LDA run on V₂NbHfC₄ (space group R3m) finished: average DOS within approximately ±0.4 eV of the Fermi level = 0.421 states/eV per atom
PBEsol run on Cu₅Mg (space group F4̄3m), neutral vacancy on the Cu sublattice (V_Cu) (6-fold site), supercell size: 48 atoms finished: average DOS within approximately ±0.4 eV of the Fermi level = 0.357 states/eV per atom
PBEsol run on ordered Zr₀.₂₅Ti₀.₇₅Zn₂ (space group P3m1) finished: average DOS within approximately ±0.4 eV of the Fermi level = 0.716 states/eV per atom, spin polarisation in the vicinity of the Fermi level = -12.30 %, maximum local spin moment = 1.094 Bohr magnetons
HSE06 run on Cr3Si-type Nb₃Si, Bi-for-Si substitution (Bi_Si), 1/16 substitution finished: average DOS within approximately ±0.4 eV of the Fermi level = 0.787 states/eV per atom
HSE06 run on ZnPbTi4N2 (space group P-6m2), In substituting for Ti (site 2 of 2), 1 in 16 finished: average DOS within approximately ±0.4 eV of the Fermi level = 0.403 states/eV per atom
BLYP run on NbZr₃C₂N₂ (space group P6̄m2) finished: average DOS within approximately ±0.4 eV of the Fermi level = 0.318 states/eV per atom
SCAN run on Nb₄Ta₃C₃N₄ (space group P3m1) finished: average DOS within approximately ±0.4 eV of the Fermi level = 0.441 states/eV per atom
r2SCAN run on CaPtGe (space group Imm2) finished: average DOS within approximately ±0.4 eV of the Fermi level = 0.348 states/eV per atom